DFT results

Crystal; Space group; Case; Method; Remark; E_vac − E_VBM [eV]
ScSb5Se3Te6; Cm, #8; freestanding sheet, 1 layer; rVV10; doubtful; 5.36
RbNa4I5(110) surface; C2/m, #12; 8.8 Å film; r2SCAN+rVV10; -; 6.05
Ba3SiO(001) surface; Pnma, #62; 11.1 Å film; SG4; -; 1.61
SiS; Cmc2_1, #36; freestanding sheet, 2 layers; r2SCAN+D3(BJ); -; 5.06